Simulation summary

LAK with a full core hole on r²SCAN geometries run on amorphous In-Ga-Zn-O (In:Ga:Zn = 3:1:1), O atom (neighbours In at 2.09 Å (which has 5 O), In at 2.12 Å (5 O), In at 2.12 Å (5 O); 2.35 Å from the defect) at an O vacancy (charge 0; the missing O was bonded to 3 In and 1 Ga; nearest metals In at 1.7 Å, Ga at 1.7 Å, In at 2.6 Å, In at 2.8 Å and In at 3.5 Å), broadening width 1 eV, energies corrected to reproduce the experimental peak in ZnO (remark: not checked against measurements; a learned potential made the glass) finished: peak absorption cross section at the oxygen K edge (1st peak out of 4) = 1.02 Mb, O K-edge absorption cross section at the 2nd of 4 peaks = 0.57 Mb, O K-edge XAS peak height (absolute cross section, 3rd of 4 peaks) = 0.53 Mb, O K-edge absorption cross section at the 4th of 4 peaks = 0.51 Mb
r²SCAN run on amorphous In-Ga-Zn-O (In:Ga:Zn = 3:1:2), O atom (bonded to 3 In and 1 Zn; 3.62 Å from the defect) at an O vacancy (charge 0; the missing O was bonded to 2 In and 1 Ga; nearest metals Ga at 1.5 Å, In at 1.8 Å, In at 2.5 Å, Ga at 3.4 Å and Zn at 3.5 Å) (remark: such values missed their lab check; a learned potential made the glass) finished: C_Q(¹⁷O) = -2.09 MHz, asymmetry parameter of the nuclear quadrupole interaction = 0.26
LC-ωPBE-D3(BJ)/SMD//B3LYP-D4 with no outer waters run on aqueous conversion of [ZrF(OH)2(H2O)4]⁺ (pentagonal bipyramidal, singlet) to [ZrF(OH)2(H2O)3]⁺ (octahedral, singlet), stoichiometry completed with H₂O(l) (remark: not checked against measurements) finished: ΔG°(25 °C) = -18.6 kJ mol⁻¹
rev-vdW-DF2//r²SCAN+rVV10 run on amorphous Si3N4 with 4.3 NH2 and 4.3 NH per nm², reaction N-H* + Hf(OtBu)4 → N-Hf(OtBu)3* + tBuOH (Hf(OtBu)4 = tetrakis(tert-butoxo)hafnium), 2.33 nm² cell (remark: r2SCAN+rVV10 missed its lab check on barriers; its edge-sharing tetrahedra may be unusually reactive; one patch of a glass that a learned potential made; the slab has a lower form) finished: activation energy Ea referenced to the adsorbed state = 0.48 eV, TS energy relative to separated reactants = -0.64 eV
r²SCAN+rVV10 run on amorphous SiO2 with 4.1 OH per nm², reaction O-[C2H6ClSi]* + MoCl5 → O-MoCl4* + [C2H6ClSi]Cl at a full inhibitor layer of dichlorodimethylsilane (bound by SiMe2Cl2 + H* → SiC2H6Cl* + HCl; 2.8 per nm²), 1.45 nm² cell (remark: not checked against measurements; an unconfirmed saddle; one patch of a glass that a learned potential made; the slab has a lower form) finished: TS energy relative to separated reactants = 2.06 eV, activation energy Ea referenced to the adsorbed state = 2.57 eV
PBE0-D3(BJ)//ωB97X-D3(BJ) run on the gas-phase dissociative electron attachment e⁻ + WCl3(OH) → WCl2(OH) + Cl⁻ (remark: not checked against measurements) finished: thermochemical threshold at 0 K = 0.25 eV
rev-vdW-DF2//r²SCAN+rVV10 run on atomic N adsorbed on bare GaN(10-10), coverage 1.01 per nm² (remark: not checked against measurements; at best metastable, as a reacted form is lower in r2SCAN+rVV10; a bond of the surface opens) finished: adsorption energy, defined as E(adsorbate/surface) − E(surface) − E(free adsorbate) = -2.89 eV, E(adsorbate/surface) − E(surface) − ½E(N2) = 2.26 eV
r²SCAN+rVV10 run on Si40C44H60 model of a-SiC:H at 42 at% H, reaction Si-CH3 + H2 → Si-H + CH4 of one molecule with one Si-CH3 bond, at one 1.88 Å bond picked for a low transition state and for a low product, with the attacked Si bonded to 2 C and 2 Si, and the leaving C to 3 H and 1 Si at angles of 108°, 109° and 114° to the bond (remark: this method missed its lab check on reaction energies; the glass is a bond-switching model) finished: ΔEr (free gas + empty glass → reacted glass + free gaseous byproduct, < 0 if favorable) = -0.50 eV
r²SCAN+rVV10//rev-vdW-DF2 run on splitting of surface-bound CuO(acac) into CuO* and acac* at Cu(111), acac: acetylacetonate (remark: the same calculation in rev-vdW-DF2 missed its lab check; an earlier saddle may be higher) finished: reaction barrier measured from the adsorbed reactant = 0.88 eV
ωB97X-D3(BJ) run on gaseous CF2BrCF2Br, name: 1,2-dibromotetrafluoroethane finished: zero-point energy = 0.673 eV, lowest harmonic wavenumber ν̃_min = 62 1/cm, highest vibrational frequency in the harmonic approximation = 1292 1/cm
r²SCAN+rVV10//rev-vdW-DF2 run on reaction RuI* → Ru* + I* on Ru/Si-terminated CsCl-type RuSi(110) (remark: this method puts whole depositions too far uphill) finished: ΔEr (each adsorbed species calculated separately) = 0.35 eV
rev-vdW-DF2 run on SO2 adsorbed on bare TiN(100), coverage 0.86 per nm², intact (remark: the same calculation in r2SCAN+rVV10 missed its lab check) finished: adsorption energy, defined as E(adsorbate/surface) − E(surface) − E(free adsorbate) = -2.51 eV